Relaxed structures from a DFT study of these cases:
- bis(ethylcyclopentadienyl)ruthenium adsorbed on a full inhibitor layer of (dimethylamino)trimethylsilane (bound by SiMe3(NMe2) → SiC5H14N* + ½ H2; 1.9 per nm²) on bare Ir(111)
- the reaction Ru(EtCp)2 → C14H17Ru* + H* (by C-H scission; Ru(EtCp)2 = bis(ethylcyclopentadienyl)ruthenium) at a full inhibitor layer of (dimethylamino)trimethylsilane (bound by SiMe3(NMe2) → SiC5H14N* + ½ H2; 1.9 per nm²) on bare Ir(111)
- the reaction Ru(EtCp)2 → Ru(EtCp)* + EtCp* (Ru(EtCp)2 = bis(ethylcyclopentadienyl)ruthenium) at a full inhibitor layer of (dimethylamino)trimethylsilane (bound by SiMe3(NMe2) → SiC5H14N* + ½ H2; 1.9 per nm²) on bare Ir(111)
- bis(ethylcyclopentadienyl)ruthenium adsorbed on a full inhibitor layer of (dimethylamino)trimethylsilane (bound by SiMe3(NMe2) → SiC5H14N* + ½ H2; 1.9 per nm²), less one molecule per cell, on bare Ir(111)
- the reaction Ru(EtCp)2 → Ru(EtCp)* + EtCp* (Ru(EtCp)2 = bis(ethylcyclopentadienyl)ruthenium) at a full inhibitor layer of (dimethylamino)trimethylsilane (bound by SiMe3(NMe2) → SiC5H14N* + ½ H2; 1.9 per nm²), less one molecule per cell, on bare Ir(111)

They can include metastable forms and reference structures, such as a clean host or a free molecule. Learned potentials proposed many of the starting structures, and made any amorphous part.

A slab (C24H46Ir100N2RuSi2), relaxed in r2SCAN+rVV10 with the first 50 atoms held:
175
Lattice="13.5546 0 0 -6.7773 11.7386 0 0 0 27.5" pbc="T T F"
Ir 0 1.565 6
Ir 2.711 1.565 6
Ir 5.422 1.565 6
Ir 8.133 1.565 6
Ir 10.844 1.565 6
Ir -1.355 3.913 6
Ir 1.356 3.913 6
Ir 4.066 3.913 6
Ir 6.777 3.913 6
Ir 9.488 3.913 6
Ir -2.711 6.261 6
Ir 0 6.261 6
Ir 2.711 6.261 6
Ir 5.422 6.261 6
Ir 8.133 6.261 6
Ir -4.066 8.608 6
Ir -1.355 8.608 6
Ir 1.356 8.608 6
Ir 4.066 8.608 6
Ir 6.777 8.608 6
Ir -5.422 10.956 6
Ir -2.711 10.956 6
Ir 0 10.956 6
Ir 2.711 10.956 6
Ir 5.422 10.956 6
Ir 1.355 0.783 8.213
Ir 4.066 0.783 8.213
Ir 6.777 0.783 8.213
Ir 9.488 0.783 8.213
Ir 12.199 0.783 8.213
Ir 0 3.13 8.213
Ir 2.711 3.13 8.213
Ir 5.422 3.13 8.213
Ir 8.133 3.13 8.213
Ir 10.844 3.13 8.213
Ir -1.356 5.478 8.213
Ir 1.355 5.478 8.213
Ir 4.066 5.478 8.213
Ir 6.777 5.478 8.213
Ir 9.488 5.478 8.213
Ir -2.711 7.826 8.213
Ir 0 7.826 8.213
Ir 2.711 7.826 8.213
Ir 5.422 7.826 8.213
Ir 8.133 7.826 8.213
Ir -4.066 10.174 8.213
Ir -1.355 10.174 8.213
Ir 1.355 10.174 8.213
Ir 4.066 10.174 8.213
Ir 6.777 10.174 8.213
Ir 10.855 0.003 10.416
Ir 1.35 2.34 10.371
Ir 4.071 2.34 10.371
Ir 6.785 2.339 10.368
Ir 9.503 2.338 10.395
Ir 12.19 2.352 10.431
Ir -2.702 4.694 10.402
Ir -0.02 4.689 10.402
Ir 2.713 4.7 10.37
Ir 5.422 4.712 10.397
Ir 8.133 4.699 10.38
Ir 4.079 7.047 10.431
Ir 6.761 7.037 10.404
Ir -4.068 7.057 10.391
Ir -1.356 7.051 10.385
Ir 1.358 7.05 10.375
Ir -5.424 9.399 10.4
Ir -2.704 9.39 10.416
Ir -0.005 9.398 10.402
Ir 2.726 9.39 10.407
Ir 5.421 9.383 10.439
Ir -4.03 11.724 10.387
Ir -1.35 11.722 10.396
Ir 1.351 11.719 10.418
Ir 6.777 11.729 10.394
Ir 0.013 1.584 12.547
Ir 2.69 1.579 12.537
Ir 5.432 1.622 12.526
Ir 8.132 1.587 12.547
Ir 1.363 3.915 12.535
Ir 4.04 3.893 12.532
Ir 6.794 3.894 12.537
Ir 9.472 3.921 12.549
Ir 2.682 6.235 12.546
Ir -2.732 6.288 12.547
Ir 0.001 6.269 12.538
Ir 8.14 6.259 12.546
Ir 1.369 8.575 12.539
Ir 2.728 10.95 12.549
Ir -4.122 8.583 12.584
Ir -1.347 8.592 12.623
Ir 6.754 8.604 12.644
Ir 5.449 10.942 12.62
Ir -5.418 11.037 12.602
Ir 10.835 1.559 12.677
Ir -1.364 3.942 12.706
Ir 5.419 6.215 12.697
Ir 4.049 8.591 12.713
Ir -2.723 10.992 12.688
Ir 0.05 10.983 12.769
C -1.345 9.217 14.647
C -2.529 10.106 14.682
Ru 7.333 10.118 14.687
C -2.123 11.474 14.727
C 10.857 1.372 14.779
H 1.865 6.048 14.797
C 4.135 8.585 14.827
C -0.173 10.14 14.785
C -0.643 11.494 14.768
H 9.139 4.497 14.938
H 11.71 0.74 15.038
N -1.302 4.019 14.978
H 0.807 4.103 14.955
H 4.274 4.117 14.993
H 7.478 5.752 14.991
N 5.386 5.935 14.982
H 5.114 9.02 15.035
H -3.498 9.75 14.99
H 4.062 0.553 15.118
H 9.957 0.837 15.112
H 0.138 2.486 15.094
H 6.032 3.923 15.073
H -2.367 5.848 15.143
H -0.604 6.007 15.12
H 1.418 8.772 15.118
H 6.683 0.58 15.209
H 3.403 9.281 15.235
H 6.896 7.393 15.281
H -1.364 8.341 15.296
C 0.013 3.516 15.426
C 5.193 4.535 15.418
H 1.826 10.457 15.409
C -1.435 5.399 15.495
C 6.711 6.343 15.498
C 1.038 9.71 15.546
Si 10.952 2.951 15.709
C 2.408 6.117 15.745
Si 4.062 6.975 15.698
C 9.375 3.929 15.844
H 8.541 3.241 16.012
H -4.038 8.005 16.046
H 0.387 0.941 16.051
H 2.494 5.113 16.165
H -4.1 11.34 16.311
C -6.301 11.631 16.268
H 1.787 6.706 16.432
C -5.084 10.914 16.395
H 0.111 3.59 16.516
H 5.144 4.49 16.516
C 6.18 10.709 16.485
H 5.126 10.935 16.452
H -1.411 5.398 16.595
H 6.782 6.146 16.575
H 9.419 4.63 16.683
C -5.393 9.54 16.698
C 6.749 9.45 16.798
C -4.425 8.424 16.983
H 6.201 8.557 17.028
C 0.74 9.517 17.034
H -0.006 8.734 17.192
H -2.664 9.632 17.391
C 11.453 2.587 17.489
H 8.577 7.612 17.465
H 0.358 10.438 17.48
H 12.301 1.906 17.574
C 4.382 7.084 17.57
H 1.647 9.23 17.573
H 5.414 7.034 17.915
H 3.965 8.024 17.945
C -3.264 8.858 17.874
H 10.598 2.098 17.968
H -1.882 3.485 18.073
H 3.84 6.277 18.07
H -2.605 8.014 18.088
H -3.625 9.258 18.824

A slab (C24H46Ir100N2RuSi2), relaxed in r2SCAN+rVV10 with the first 50 atoms held:
175
Lattice="13.5546 0 0 -6.7773 11.7386 0 0 0 27.5" pbc="T T F"
Ir 0 1.565 6
Ir 2.711 1.565 6
Ir 5.422 1.565 6
Ir 8.133 1.565 6
Ir 10.844 1.565 6
Ir -1.355 3.913 6
Ir 1.356 3.913 6
Ir 4.066 3.913 6
Ir 6.777 3.913 6
Ir 9.488 3.913 6
Ir -2.711 6.261 6
Ir 0 6.261 6
Ir 2.711 6.261 6
Ir 5.422 6.261 6
Ir 8.133 6.261 6
Ir -4.066 8.608 6
Ir -1.355 8.608 6
Ir 1.356 8.608 6
Ir 4.066 8.608 6
Ir 6.777 8.608 6
Ir -5.422 10.956 6
Ir -2.711 10.956 6
Ir 0 10.956 6
Ir 2.711 10.956 6
Ir 5.422 10.956 6
Ir 1.355 0.783 8.213
Ir 4.066 0.783 8.213
Ir 6.777 0.783 8.213
Ir 9.488 0.783 8.213
Ir 12.199 0.783 8.213
Ir 0 3.13 8.213
Ir 2.711 3.13 8.213
Ir 5.422 3.13 8.213
Ir 8.133 3.13 8.213
Ir 10.844 3.13 8.213
Ir -1.356 5.478 8.213
Ir 1.355 5.478 8.213
Ir 4.066 5.478 8.213
Ir 6.777 5.478 8.213
Ir 9.488 5.478 8.213
Ir -2.711 7.826 8.213
Ir 0 7.826 8.213
Ir 2.711 7.826 8.213
Ir 5.422 7.826 8.213
Ir 8.133 7.826 8.213
Ir -4.066 10.174 8.213
Ir -1.355 10.174 8.213
Ir 1.355 10.174 8.213
Ir 4.066 10.174 8.213
Ir 6.777 10.174 8.213
Ir 10.858 0 10.419
Ir 1.351 2.34 10.37
Ir 4.069 2.342 10.37
Ir 6.784 2.34 10.369
Ir 9.503 2.34 10.396
Ir 12.189 2.351 10.43
Ir -2.702 4.694 10.406
Ir -0.021 4.69 10.402
Ir 2.713 4.7 10.368
Ir 5.422 4.712 10.4
Ir 8.132 4.702 10.384
Ir 1.356 7.05 10.376
Ir 4.079 7.047 10.43
Ir 6.76 7.036 10.41
Ir -4.066 7.053 10.391
Ir -1.357 7.051 10.386
Ir -2.709 9.389 10.424
Ir -0.008 9.399 10.404
Ir 2.724 9.39 10.407
Ir 5.424 9.382 10.439
Ir 8.13 9.391 10.399
Ir -4.035 11.719 10.39
Ir -1.351 11.722 10.396
Ir 1.352 11.721 10.415
Ir 6.78 11.727 10.397
Ir 0.011 1.584 12.548
Ir 2.687 1.584 12.538
Ir 5.43 1.628 12.524
Ir 8.129 1.591 12.544
Ir 1.361 3.916 12.533
Ir 4.039 3.895 12.532
Ir 6.794 3.898 12.542
Ir 2.678 6.238 12.544
Ir -2.731 6.289 12.549
Ir -0.001 6.271 12.54
Ir 1.366 8.574 12.541
Ir 2.724 10.949 12.548
Ir 9.472 3.922 12.551
Ir 8.138 6.256 12.553
Ir -4.126 8.586 12.597
Ir -1.351 8.595 12.63
Ir 6.757 8.6 12.646
Ir 5.455 10.946 12.616
Ir -5.416 11.047 12.601
Ir 10.832 1.555 12.683
Ir -1.363 3.937 12.709
Ir 5.416 6.217 12.706
Ir 4.046 8.595 12.698
Ir -2.72 11.002 12.685
Ir 0.054 10.986 12.767
C -1.355 9.244 14.65
Ru 7.381 10.004 14.689
C -2.532 10.15 14.677
C -2.106 11.511 14.719
C 10.75 1.361 14.784
H 2.014 5.714 14.805
C 4.119 8.589 14.801
C -0.174 10.156 14.786
C -0.627 11.514 14.763
N -1.285 3.985 14.972
H 0.821 4.092 14.974
H 4.158 4.154 14.98
H 9.207 4.59 14.978
N 5.321 5.94 15.006
H 5.133 8.943 15.01
H -3.509 9.81 14.976
H 4.094 0.603 15.103
H 11.486 0.614 15.089
H 9.768 0.959 15.072
H 0.183 2.467 15.084
H 5.913 3.911 15.08
H 7.402 5.671 15.134
H -2.339 5.82 15.131
H -0.575 5.969 15.115
H 1.42 8.789 15.129
H 6.706 0.595 15.204
H 3.445 9.341 15.209
H 6.876 7.347 15.316
H -1.386 8.371 15.304
C 0.031 3.488 15.427
C 5.085 4.54 15.42
H 1.822 10.475 15.415
C -1.412 5.367 15.487
C 6.635 6.315 15.569
C 1.035 9.727 15.552
H -0.105 0.831 15.746
Si 10.951 2.938 15.707
Si 4.004 7.004 15.703
H -3.88 7.608 15.733
C 2.385 6.087 15.764
C 9.399 3.958 15.852
H 8.538 3.291 15.955
H 2.452 0.103 16.123
C -6.54 11.615 16.096
H 1.631 6.779 16.153
C -5.192 11.227 16.301
H 5.098 10.503 16.441
H 0.116 3.549 16.518
H 5.017 4.478 16.516
H 2.454 5.246 16.46
C 6.177 10.508 16.453
H -1.394 5.366 16.586
H 9.444 4.604 16.735
H 6.636 6.172 16.658
C -3.926 7.666 16.826
C -5.178 9.88 16.775
C 7.026 9.45 16.87
C 0.729 9.545 17.04
H 8.753 7.1 17.146
H -3.079 9.642 17.052
H -3.044 7.174 17.241
H 6.723 8.476 17.209
H -0.014 8.761 17.202
C -4.002 9.114 17.297
C 11.458 2.565 17.483
H 0.34 10.47 17.473
H 12.299 1.875 17.566
C 4.316 7.223 17.556
H 1.634 9.271 17.587
H 5.01 8.011 17.837
H 10.599 2.086 17.964
H 4.642 6.295 18.034
H 3.351 7.476 18.005
H -1.865 3.462 18.063
H -4.077 9.131 18.392

A slab (C24H46Ir100N2RuSi2), relaxed in r2SCAN+rVV10 with the first 50 atoms held:
175
Lattice="13.5546 0 0 -6.7773 11.7386 0 0 0 27.5" pbc="T T F"
Ir 0 1.565 6
Ir 2.711 1.565 6
Ir 5.422 1.565 6
Ir 8.133 1.565 6
Ir 10.844 1.565 6
Ir -1.355 3.913 6
Ir 1.356 3.913 6
Ir 4.066 3.913 6
Ir 6.777 3.913 6
Ir 9.488 3.913 6
Ir -2.711 6.261 6
Ir 0 6.261 6
Ir 2.711 6.261 6
Ir 5.422 6.261 6
Ir 8.133 6.261 6
Ir -4.066 8.608 6
Ir -1.355 8.608 6
Ir 1.356 8.608 6
Ir 4.066 8.608 6
Ir 6.777 8.608 6
Ir -5.422 10.956 6
Ir -2.711 10.956 6
Ir 0 10.956 6
Ir 2.711 10.956 6
Ir 5.422 10.956 6
Ir 1.355 0.783 8.213
Ir 4.066 0.783 8.213
Ir 6.777 0.783 8.213
Ir 9.488 0.783 8.213
Ir 12.199 0.783 8.213
Ir 0 3.13 8.213
Ir 2.711 3.13 8.213
Ir 5.422 3.13 8.213
Ir 8.133 3.13 8.213
Ir 10.844 3.13 8.213
Ir -1.356 5.478 8.213
Ir 1.355 5.478 8.213
Ir 4.066 5.478 8.213
Ir 6.777 5.478 8.213
Ir 9.488 5.478 8.213
Ir -2.711 7.826 8.213
Ir 0 7.826 8.213
Ir 2.711 7.826 8.213
Ir 5.422 7.826 8.213
Ir 8.133 7.826 8.213
Ir -4.066 10.174 8.213
Ir -1.355 10.174 8.213
Ir 1.355 10.174 8.213
Ir 4.066 10.174 8.213
Ir 6.777 10.174 8.213
Ir 2.71 0 10.383
Ir 5.421 -0.001 10.385
Ir 10.845 0.007 10.405
Ir 13.55 0.001 10.384
Ir 1.35 2.349 10.384
Ir 9.501 2.344 10.403
Ir 4.067 2.351 10.383
Ir 6.782 2.35 10.383
Ir 12.19 2.354 10.439
Ir -2.701 4.685 10.414
Ir -0.017 4.685 10.416
Ir 2.714 4.702 10.388
Ir 5.42 4.717 10.415
Ir 8.134 4.694 10.391
Ir -4.066 7.042 10.386
Ir -1.354 7.04 10.377
Ir 1.362 7.043 10.385
Ir 4.076 7.05 10.439
Ir 6.762 7.04 10.406
Ir -2.71 9.393 10.382
Ir 0.004 9.39 10.385
Ir 2.723 9.386 10.406
Ir 5.411 9.385 10.406
Ir 8.127 9.389 10.388
Ir 1.361 11.736 10.384
Ir 8.154 6.256 12.549
Ir 2.684 10.957 12.548
Ir 5.449 10.959 12.546
Ir 0.032 1.551 12.551
Ir 2.719 1.561 12.562
Ir 5.422 1.564 12.556
Ir 8.113 1.559 12.556
Ir 1.372 3.909 12.552
Ir 4.057 3.894 12.558
Ir 6.786 3.895 12.553
Ir 9.477 3.912 12.557
Ir 2.691 6.248 12.563
Ir -2.714 6.285 12.552
Ir 0.007 6.279 12.555
Ir -4.061 8.612 12.562
Ir -1.356 8.613 12.555
Ir 1.337 8.605 12.56
Ir 6.804 8.624 12.552
Ir -5.412 10.957 12.57
Ir -2.71 10.957 12.561
Ir -0.005 10.951 12.561
Ir 10.836 1.539 12.684
Ir -1.35 3.927 12.723
Ir 5.435 6.249 12.718
Ir 4.062 8.631 12.675
C 10.915 1.295 14.782
C 4.072 8.863 14.777
H 9.054 4.354 14.907
H 2.412 5.678 14.927
N -1.29 3.964 14.971
H 0.831 4 14.961
N 5.546 6.249 14.979
H 7.667 6.276 14.953
H 10.036 0.736 15.124
H 11.789 0.689 15.05
H 5.371 1.138 15.067
H -2.355 5.8 15.132
H -0.591 5.956 15.146
H 3.145 9.358 15.095
H 4.894 9.53 15.063
H 0.128 2.395 15.21
H 6.321 4.284 15.162
H 4.554 4.38 15.181
H 6.917 7.868 15.158
H -0.522 8.657 15.202
H -3.036 9.607 15.345
H 7.841 0.147 15.368
C 6.84 6.813 15.435
C 0.016 3.455 15.453
C 5.468 4.87 15.521
C -1.431 5.345 15.495
H 3.327 2.347 15.57
Si 10.959 2.889 15.702
Si 4.204 7.278 15.703
C 9.352 3.82 15.817
C 2.646 6.264 15.824
C 5.869 0.97 16.017
H 8.558 3.099 16.041
H 1.8 6.94 15.989
H 2.912 0.714 16.058
C -1.067 8.87 16.115
C 7.186 0.442 16.177
C -2.399 9.383 16.192
C 3.001 1.742 16.421
H 0.101 3.602 16.535
H 6.94 6.704 16.52
H 9.395 4.551 16.631
H 5.495 4.891 16.618
H -1.43 5.341 16.593
H 2.011 2.091 16.717
H 2.704 5.57 16.669
Ru -1.022 10.818 17.097
C 5.308 1.214 17.311
C -0.579 8.718 17.45
C 11.452 2.549 17.484
C 4.689 7.661 17.48
H -4.468 10.784 17.455
C 7.453 0.352 17.579
C 3.974 1.832 17.591
H 12.303 1.871 17.572
H 5.521 8.364 17.551
C -2.747 9.549 17.571
H 0.399 8.359 17.734
H 4.122 2.888 17.856
H 10.595 2.067 17.966
H 3.824 8.132 17.956
H -4.791 9.144 17.964
H 1.584 11.72 18.031
H -1.883 3.454 18.057
H 4.935 6.774 18.07
C -4.086 9.977 18.087
C 6.295 0.823 18.276
C -1.613 9.136 18.346
H 3.539 1.362 18.478
H 6.182 0.882 19.349
H -1.547 9.144 19.423
C -4.073 10.412 19.546
H -3.315 11.179 19.714
H -5.042 10.814 19.843
H -3.847 9.573 20.207

A slab (C24H46Ir100N2RuSi2), relaxed in r2SCAN+rVV10 with the first 50 atoms held:
175
Lattice="13.5546 0 0 -6.7773 11.7386 0 0 0 27.5" pbc="T T F"
Ir 0 1.565 6
Ir 2.711 1.565 6
Ir 5.422 1.565 6
Ir 8.133 1.565 6
Ir 10.844 1.565 6
Ir -1.355 3.913 6
Ir 1.356 3.913 6
Ir 4.066 3.913 6
Ir 6.777 3.913 6
Ir 9.488 3.913 6
Ir -2.711 6.261 6
Ir 0 6.261 6
Ir 2.711 6.261 6
Ir 5.422 6.261 6
Ir 8.133 6.261 6
Ir -4.066 8.608 6
Ir -1.355 8.608 6
Ir 1.356 8.608 6
Ir 4.066 8.608 6
Ir 6.777 8.608 6
Ir -5.422 10.956 6
Ir -2.711 10.956 6
Ir 0 10.956 6
Ir 2.711 10.956 6
Ir 5.422 10.956 6
Ir 1.355 0.783 8.213
Ir 4.066 0.783 8.213
Ir 6.777 0.783 8.213
Ir 9.488 0.783 8.213
Ir 12.199 0.783 8.213
Ir 0 3.13 8.213
Ir 2.711 3.13 8.213
Ir 5.422 3.13 8.213
Ir 8.133 3.13 8.213
Ir 10.844 3.13 8.213
Ir -1.356 5.478 8.213
Ir 1.355 5.478 8.213
Ir 4.066 5.478 8.213
Ir 6.777 5.478 8.213
Ir 9.488 5.478 8.213
Ir -2.711 7.826 8.213
Ir 0 7.826 8.213
Ir 2.711 7.826 8.213
Ir 5.422 7.826 8.213
Ir 8.133 7.826 8.213
Ir -4.066 10.174 8.213
Ir -1.355 10.174 8.213
Ir 1.355 10.174 8.213
Ir 4.066 10.174 8.213
Ir 6.777 10.174 8.213
Ir 2.71 0 10.382
Ir 10.845 0.007 10.407
Ir 13.55 0 10.384
Ir 1.349 2.349 10.381
Ir 6.782 2.35 10.383
Ir 9.501 2.344 10.405
Ir 4.066 2.352 10.38
Ir 12.189 2.354 10.438
Ir -2.7 4.685 10.416
Ir -0.016 4.686 10.415
Ir 2.714 4.703 10.388
Ir 5.42 4.716 10.414
Ir 8.135 4.694 10.39
Ir -4.065 7.041 10.386
Ir -1.354 7.04 10.378
Ir 1.361 7.044 10.385
Ir 6.761 7.04 10.407
Ir 4.076 7.05 10.438
Ir -2.71 9.392 10.382
Ir 0.004 9.391 10.388
Ir 2.723 9.387 10.408
Ir 5.411 9.385 10.407
Ir 8.127 9.388 10.388
Ir -1.356 11.737 10.386
Ir 1.361 11.736 10.384
Ir 8.154 6.257 12.549
Ir 2.682 10.957 12.55
Ir 5.449 10.96 12.547
Ir 0.03 1.55 12.551
Ir 2.716 1.561 12.557
Ir 5.422 1.565 12.553
Ir 8.112 1.559 12.558
Ir 1.373 3.909 12.551
Ir 4.056 3.893 12.556
Ir 6.787 3.895 12.552
Ir 9.478 3.913 12.558
Ir 2.691 6.25 12.563
Ir -2.714 6.284 12.553
Ir 0.006 6.279 12.556
Ir -4.062 8.612 12.563
Ir -1.355 8.613 12.557
Ir 1.338 8.604 12.561
Ir 6.805 8.623 12.552
Ir -5.413 10.956 12.567
Ir -2.71 10.955 12.559
Ir -0.005 10.957 12.566
Ir 10.835 1.541 12.686
Ir -1.346 3.926 12.725
Ir 5.433 6.246 12.716
Ir 4.065 8.63 12.677
C 10.876 1.315 14.788
C 4.113 8.863 14.778
H 0.868 3.946 14.949
H 9.122 4.421 14.91
H 2.418 5.694 14.942
H 7.655 6.205 14.924
N -1.254 3.955 14.977
N 5.534 6.218 14.97
H 11.716 0.668 15.069
H 9.964 0.796 15.114
H 4.219 1.016 15.058
H 6.26 4.233 15.14
H 4.496 4.366 15.148
H -0.512 5.934 15.145
H 3.199 9.378 15.1
H 4.95 9.517 15.054
H 0.131 2.355 15.202
H -2.278 5.813 15.153
H 6.939 7.803 15.194
H -2.642 9.134 15.308
H 0.045 9.261 15.318
H 6.866 1.183 15.436
C 0.046 3.416 15.447
C 6.843 6.741 15.433
H 1.932 0.686 15.483
C 5.418 4.835 15.499
C -1.359 5.339 15.504
Si 10.977 2.906 15.708
Si 4.223 7.278 15.707
C 9.399 3.886 15.826
C 2.639 6.303 15.828
C 4.711 1.074 16.02
H 1.802 6.998 15.95
H 8.576 3.2 16.054
C 6.123 1.161 16.222
C -2.016 9.18 16.19
C -0.589 9.247 16.197
H -4.625 10.956 16.42
C 1.805 0.252 16.479
H 0.145 3.557 16.529
H 6.952 6.589 16.512
H 9.464 4.622 16.633
H 5.435 4.842 16.596
H -1.344 5.331 16.602
H 0.734 0.246 16.701
H 2.664 5.633 16.694
Ru -1.395 11.054 17.126
H 1.895 9.772 17.212
C 4.063 1.053 17.296
C 2.585 1.026 17.536
C 11.469 2.545 17.487
C 4.75 7.639 17.476
H 5.614 8.303 17.534
C -2.461 9.202 17.548
C 6.359 1.202 17.631
H 12.327 1.876 17.567
H 2.217 2.062 17.568
C -0.14 9.312 17.555
H -3.487 9.165 17.882
H 10.619 2.043 17.961
H 3.917 8.147 17.97
C 1.289 9.307 17.997
H 7.324 1.278 18.11
H -1.878 3.444 18.074
H 4.966 6.739 18.056
H 1.626 8.263 18.064
C 5.092 1.131 18.291
C -1.306 9.284 18.389
H 2.396 0.607 18.529
C 1.542 9.996 19.331
H 1.179 11.024 19.303
H 4.931 1.138 19.36
H -1.315 9.319 19.468
H 2.608 10.009 19.568
H 1.029 9.483 20.146
